DFT results

Compound & Case & Functional & Remark & C_Q(¹⁷O) [MHz] & EFG asymmetry parameter η \\
\hline
a-InGaZnO4 at a low density of 5.53 g/cm³ & O atom (bonded to 2 Ga and 1 Zn at 1.86 to 1.95 Å), pristine structure from quench run 6 & r2SCAN meta-GGA & such values missed their lab check; a learned potential made the glass & 4.66 & 0.77 \\